Computed values

Within PBEsol + Landauer transport, Ru at the Σ5 (001) twist grain boundary in fcc Ir (substituting for Ir, 2.71 solute atoms per nm²) (remark: the same calculation in r2SCAN missed its lab check on pure metals' clean boundaries; may not be converged) is found to have an impurity-induced excess boundary resistance (resistance × area) of 0.029 fΩ m², a RA product of 0.629 fΩ m², a ⟨R⟩, average electron reflection probability of 56.2 % and a Landauer conductance per unit area of 0.8931 ×10¹⁵ S/m². Within PBEsol with spin–orbit coupling + Landauer transport, Sn at the symmetric Σ5 (310)[001] tilt GB in W (bcc) (W-site substitution, solute areal density 6.3 nm⁻²) (remark: the same calculation in r2SCAN missed its lab check on pure metals' clean boundaries; the solute changed the boundary's structure; may not be converged) is found to have an impurity-induced excess boundary resistance (resistance × area) of 1.76 fΩ m², a RA product of 3.00 fΩ m², a ⟨R⟩, average electron reflection probability of 70.7 % and a Landauer conductance per unit area of 0.2360 ×10¹⁵ S/m².